Calculated properties

Within collision-limit rate theory on ωB97M-V//ωB97X-D3(BJ), the gas-phase ligand-exchange reaction NbF₅ + AlI₃ → NbF₄I + AlFI₂ (remark: not checked against measurements; no saddle was found, and the real rate may be far lower) is found to have a log₁₀ of an upper limit to the reaction efficiency per collision at 100 °C in the high-pressure limit of -0.8, a log₁₀ of an upper limit to the reaction efficiency per collision at 200 °C in the high-pressure limit of -0.5, a log₁₀ of an upper limit to the reaction efficiency per collision at 300 °C in the high-pressure limit of -0.3 and a log₁₀ of an upper limit to the reaction efficiency per collision at 400 °C in the high-pressure limit of -0.2.

the protolytic elimination of HCl from NiCl₂ + N₂H₄ to form Ni(NH₂NH)Cl in the gas phase was studied in collision-limit rate theory on ωB97M-V//ωB97X-D3(BJ) (remark: this method missed its lab check on rates; no saddle was found, and the real rate may be far lower; a ground state's spin is unsure; the pair may be trapped as a complex), where its log₁₀ of an upper limit to the reaction efficiency per collision at 100 °C in the high-pressure limit equals -6.5, its log₁₀ of an upper limit to the reaction efficiency per collision at 200 °C in the high-pressure limit equals -5.0, its log₁₀ of an upper limit to the reaction efficiency per collision at 300 °C in the high-pressure limit equals -4.0 and its log₁₀ of an upper limit to the reaction efficiency per collision at 400 °C in the high-pressure limit equals -3.3.

the protolytic ligand substitution of AlCl₃(g) with HN(CH₃)₂(g) that produces Al(N(CH₃)₂)Cl₂(g) and releases HCl(g) was studied in collision-limit rate theory on ωB97M-V//ωB97X-D3(BJ) (remark: this method missed its lab check on rates; no saddle was found, and the real rate may be far lower; the pair may be trapped as a complex), where its log₁₀ of an upper limit to the reaction efficiency per collision at 100 °C in the high-pressure limit equals -8.0, its log₁₀ of an upper limit to the reaction efficiency per collision at 200 °C in the high-pressure limit equals -6.6, its log₁₀ of an upper limit to the reaction efficiency per collision at 300 °C in the high-pressure limit equals -5.6 and its log₁₀ of an upper limit to the reaction efficiency per collision at 400 °C in the high-pressure limit equals -4.9.